{"compound": "monoclinic NiPt₃Si₄", "space_group": "P2₁/m, monoclinic", "method": "r2SCAN", "magnetic moment per atom [μB/atom]": 0.00}
{"compound": "triclinic GaC₂H₆TeBr", "space_group": "P1, triclinic", "system": "gallium-site zinc (Zn_Ga)", "method": "the study of a defect (r²SCAN+rVV10, along one configuration coordinate)", "room-temperature linewidth of the acceptor emission band [eV]": 0.29, "defect Huang-Rhys factor S": 7.0}
{"compound": "orthorhombic Zn₂AsBr", "space_group": "Pna2₁, orthorhombic", "method": "HSE06", "calculated lowest direct bandgap [eV]": 2.29, "calculated electronic band gap Eg with SOC included [eV]": 2.23}
{"compound": "tetragonal BaSrCaH₂S₂", "space_group": "I4mm, tetragonal", "method": "DD-RSH-CAM with spin-orbit coupling", "calculated band-gap energy [eV]": 4.42}
{"compound": "BaPd4AlSi2", "space_group": "P4/mmm", "system": "(001) surface", "method": "r2SCAN", "specific surface energy [J m⁻²]": 0.88}
{"compound": "rhombohedral In₃₂Sn₇SeS₃₂", "space_group": "R3, rhombohedral", "method": "HSEsol", "calculated lowest direct bandgap [eV]": 0.93, "density [g/cm3]": 4.93}
{"compound": "monoclinic BeZnAsI(010) slab", "space_group": "Cc, monoclinic", "system": "against: water", "method": "HSE06, as a correction to r²SCAN+rVV10", "remark": "a learned potential puts a cut that couldn't be used 0.08 J/m² lower", "HSE06 ionisation potential (IP) [eV]": 5.91, "electron affinity (EA) from the HSE06 hybrid functional [eV]": 3.12}
{"compound": "rhombohedral Fr₃SbTe₃(11-20) slab", "space_group": "R3m, rhombohedral", "method": "r²SCAN+rVV10", "remark": "about 1.4 eV more on a face of like energy", "semilocal IP [eV]": 2.84, "electron affinity χ from a semilocal functional [eV]": 1.36}
{"compound": "Nb3Al2C2", "space_group": "I4/mmm", "system": "(112) surface", "method": "r2SCAN", "specific surface energy [J m⁻²]": 1.71}
{"compound": "orthorhombic Cs₂Rb₂PdTe₂Cl₂", "space_group": "Pbam, orthorhombic", "method": "rev-vdW-DF2", "density [g/cm3]": 4.63}
{"compound": "orthorhombic V₄₈Ga₁₅BC₁₆(113) slab", "space_group": "Fmm2, orthorhombic", "method": "r2SCAN", "specific surface energy [J m⁻²]": 2.70}
{"compound": "orthorhombic WCoSi", "space_group": "Ama2, orthorhombic", "method": "r2SCAN", "mean E_vac for a set of vacancies [eV]": 2.09}